According to DFT-r2SCAN, Ca3Si2N2 (space group P21/m, #11) has a Re(ε) at 633 nm of 8.8 and an ε2 at 633 nm of 3.4.
At the DFT-r2SCAN level, Ta5HfC6 (space group C2/m, #12) shows a Re(ε) at 633 nm of -8.0 and an ε2 at 633 nm of 7.9.
According to DFT-r2SCAN, Ag2Ca3Ge4 (space group C2/m, #12) has a Re(ε) at 633 nm of 4.9 and an ε2 at 633 nm of 12.
At the DFT-r2SCAN level, Pt6PdTa (space group P4/mmm, #123) shows a Re(ε) at 633 nm of 0.31 and an ε2 at 633 nm of 47.